We ran rVV10 on the (110) surface of TlBi (F-43m) (4.8 Å film) (remark: doubtful: it includes the strain energy of another functional's geometry) and found that its surface energy is 0.29 J/m².
We ran RPBE on monoclinic Ga3AlB2AsSb5 (Cm, No. 8) (remark: doubtful: it includes the strain energy of another functional's geometry) and found that its energy of mixing from Ga3Al3AsSb5 and Ga3B3AsSb5 in the P1 structure is 31.32 meV/atom.
When tetragonal MgIn (P4/mmm, No. 123) is calculated with DFT-PBEsol, the density of states within about 0.2 eV of the Fermi level is 0.405 states/eV per atom and the mean Fermi velocity is 12.55 10⁵ m/s.
We ran DFT (LDA) on a 2D sheet of alpha-platinic oxide (P-3m1, No. 164) (1L nanosheet) and found that its hole mass (harmonic mean over directions) is 3.410 m_e.
When Bi3SbO4Br4 (I4mm) is calculated with PBE+D3(BJ), the hole mass (harmonic mean over directions) is 2.822 m_e, the shear modulus (Hill average) is 25.68 GPa, the Young's modulus (Hill average) is 63.52 GPa, the highest zone-centre vibration of the computed cell is 482.2 cm⁻¹, the energy of mixing from BiOBr and SbOBr in the P4/nmm structure is -6.292 meV/atom and the Poisson's ratio (Hill average) is 0.237.
When a 2D sheet of monoclinic titanium trisulphide (P2_1/m, No. 11) (number of layers: 3) is calculated with rVV10, the electron affinity is 5.22 eV.
We ran DFT-PBE on cubic ZrHO (F-43m, No. 216) and found that its density is 5.674 g/cm³, its mean distance to the nearest neighbour is 2.175 Å, its mean distance from H to its 4 nearest neighbours is 2.175 Å and its mean distance from O to its 4 nearest neighbours is 2.175 Å.
When rhombohedral MnTiSe3 (R3m, No. 160) is calculated with DFT (LDA) (remark: not the ground state), the magnetic moment is 0.92 μB per atom.
When the (010) surface of Mg3ZnO4 (C2/m) (4.5 Å film) is calculated with DFT-PBEsol, the surface energy is 2.23 J/m².
We ran WC on a (110)-oriented film of CoFe (roughly 8 angstroms thick) and found that its density of states within about 0.2 eV of the Fermi level is 0.701 states/eV per atom, its spin polarisation near the Fermi level is -55.47 % and its largest spin moment on one atom is 2.884 μB.
When monoclinic SnGe3Si2N8 (Pm, No. 6) is calculated with r²SCAN+rVV10, the calculated widest gap near the Fermi level is 2.750 eV and the calculated gap between filled and empty levels is 2.750 eV.
When the (010) face of orthorhombic PtPd3Ni2Si3 (Amm2, No. 38) (d_slab = 15.9 Å) is calculated with DFT-PBEsol, the density of states within about 0.2 eV of the Fermi level is 0.296 states/eV per atom.
When the point defect S_N in orthorhombic Nb2CN (Imm2, No. 44) (1-in-8 replacement) is calculated with MACE-MPA-0 (machine-learned potential), the substitution energy is 1.07 eV.
When rhombohedral HfNbW2C3 (R3m, No. 160) is calculated with PET-OMat-S (machine-learned potential), the shear modulus (Hill average) is 93.22 GPa, the Young's modulus (Hill average) is 250.2 GPa, the elastic constant C11 is 462.5 GPa, the elastic constant C12 is 161.9 GPa, the elastic constant C13 is 162.6 GPa and the elastic constant C33 is 473.1 GPa.
We ran DFT-PBEsol on the (010) face of orthorhombic ordered Ge0.5Si0.5O2 (P2_12_12, No. 18) (d_slab = 9.4 Å) and found that its ionization energy is 7.45 eV.
When Li2MgC2O6 (P-1) is calculated with DFT-PBE (remark: doubtful), the electron effective mass is 1.82 electron masses.
When the (11-20) face of rhombohedral Ga3AlP2As2 (R3m, No. 160) (d_slab = 5.9 Å) is calculated with DFT-r2SCAN, the ionization energy is 5.51 eV.
When the point defect C_N (site 1 of 6) in trigonal In2AlN3 (P3m1, No. 156) (doped with 5.56% carbon) is calculated with DFT-PBE, the lattice constant a is 3.434 Å, the lattice constant c is 16.75 Å, the mean distance from the doped site to its 4 nearest neighbours is 2.134 Å and the change in volume per atom is 0.713 %.
We ran DFT-PBEsol on α-Zr (P63/mmc) and found that its density of states within about 0.4 eV of the Fermi level is 1.132 states/eV per atom.
As measured, ZnO (hexagonal, P63mc) has a band gap of 3.3 eV. When rock-salt zinc monoxide (Fm-3m, No. 225) is calculated with PBE0@PBE, the calculated smallest direct gap is 4.510 eV.
We ran LAK on a (110)-oriented film of gallium mononitride (about 8 Å thick, with boron in place of the outermost gallium) and found that its ionization energy is 6.33 eV.
We ran DFT-PBE on the (100) face of orthorhombic B3N2As (Imm2, No. 44) (d_slab = 4.3 Å) and found that its ionization energy is 5.71 eV.
We ran DFT-PBE on the point defect Al_Si (site 3 of 4) in orthorhombic ordered Hf0.5Ti0.5Si2 (Amm2, No. 38) (doped with 12.5% aluminum) and found that its lattice constant a is 3.640 Å, its lattice constant b is 3.651 Å, its lattice constant c is 14.03 Å, its mean distance from the doped site to its 8 nearest neighbours is 2.690 Å and its change in volume per atom is 1.006 %.
When collapsed tetragonal CaFe2As2 (I4/mmm) is calculated with DFT-PBEsol, the density of states within about 0.2 eV of the Fermi level is 0.484 states/eV per atom.